NaTlSe2 in R-3m, no. 166 / r2SCAN / change of the mean refractive index with pressure -10.12 10⁻³ per GPa / largest stress-optic coefficient 148.09 per TPa / largest acousto-optic figure of merit for longitudinal sound 136.7 10⁻¹⁵ s³/kg